First-principles data

V$_{3}$Mo$_{3}$Sn$_{2}$ [R32, rhombohedral], neutral Mo on the Sn site, 32-atom supercell, referenced to the pure elements by r²SCAN → E$_{form}$ 0.60 eV
PdBiSe [P3m1], neutral Se-on-Pd antisite, 27-atom cell, from the pure elements by PBEsol → E$_{form}$ 0.56 eV
IrCo$_{2}$Ni$_{3}$Si$_{6}$ [Pmm2, orthorhombic], neutral vacancy on the Ir sublattice, 48-atom supercell, referenced to the pure elements by PBEsol → E$_{form}$ 1.62 eV
Pd$_{4}$Au$_{3}$Al [I4/mmm, tetragonal], neutral vacancy on the Au sublattice (next to 4 Al and 8 Pd), 32-atom supercell, referenced to the pure elements by rev-vdW-DF2 (remark: doubtful: it includes the strain energy of another functional's geometry) → E$_{form}$ 1.00 eV
CuC$_{4}$N$_{2}$H$_{4}$Cl$_{2}$, neutral C on the N site in a sheet, 26-atom supercell, referenced to the pure elements by HSE06 → E$_{form}$ 1.34 eV
HfZrAuAg [P4mm, tetragonal], neutral Au on the Zr site, 32-atom supercell, referenced to the pure elements by r2SCAN+SOC (remark: doubtful: it includes the strain energy of another functional's geometry) → E$_{form}$ 0.68 eV
Y$_{3}$Cu$_{4}$Si$_{2}$ [C2/m, monoclinic], neutral vacancy on the Y sublattice (site 1 of 2), 27-atom supercell, referenced to the pure elements by HSE06 (remark: doubtful: it includes the strain energy of another functional's geometry) → E$_{form}$ 4.07 eV
ZrTi2Fe3 [P4/mmm], neutral Fe vacancy (next to 6 Fe, 4 Ti and 4 Zr), 54-atom cell, from the pure elements by HSE06 (remark: doubtful: it includes the strain energy of another functional's geometry) → E$_{form}$ 0.90 eV
PtCu$_{3}$Al [R3m, rhombohedral], neutral vacancy on the Cu sublattice (next to 3 Al, 6 Cu and 3 Pt), 35-atom supercell, referenced to the pure elements by HSE06 (remark: doubtful: it includes the strain energy of another functional's geometry) → E$_{form}$ 0.96 eV
TaWRu$_{6}$ [P4/mmm, tetragonal], neutral vacancy on the Ta sublattice, 32-atom supercell, referenced to the pure elements by HSE06 (remark: doubtful: it includes the strain energy of another functional's geometry) → E$_{form}$ 5.83 eV
Mg$_{4}$Ta$_{3}$MnN$_{8}$ [R$\bar{3}$m, rhombohedral], neutral Mg on the Ta site, 32-atom supercell, referenced to the pure elements by PET-OMat-S (machine-learned potential) → E$_{form}$ 0.71 eV
Y$_{4}$Au$_{3}$Al [Pmm2, orthorhombic], neutral Au on the Y site (next to 4 Al and 3 Au), 32-atom supercell, referenced to the pure elements by PBEsol → E$_{form}$ 0.42 eV